Simulation summary

Task: estimate the PBEsol ΔSCF on r²SCAN+rVV10 geometries result for a surface P atom (bonded to 3 In, and to Si of the adsorbate; 0.4 Å below the adsorbate-free surface's top heavy atom) beside reacted SiCl4 (split into Cl3Si (on P) and Cl (on In)) on pristine InP(110) (adsorption density 0.68 nm⁻²) (remark: its lab check passed, but had no case like this; other products may be lower).
Answer: core-level P 2p3/2 binding energy (from the vacuum level of the adsorbate-free surface, calibrated to one measured line) 134.18 eV and core-level P 2p3/2 binding-energy shift (relative to the substrate's own line) 0.67 eV

Task: estimate the HSE06 ΔSCF result for an added P atom (bonded to 2 O at 1.61 to 1.62 Å and 1 Si at 2.34 Å; 1.5 Å into the amorphous SiO2 from the interface) at a Si dangling bond (backed by two O and one Si) with P in place of the Si (charge 0; 1.5 Å into the amorphous SiO2 from the interface) in a stack of SiO2 on (110)-oriented Si0.75Ge0.25 strained to match the silicon lattice (remark: atoms' shifts narrowly missed their lab check; one small model of the interface).
Answer: core-level P 2p3/2 binding energy (from the valence band maximum of Si0.75Ge0.25, calibrated to one measured line) 131.18 eV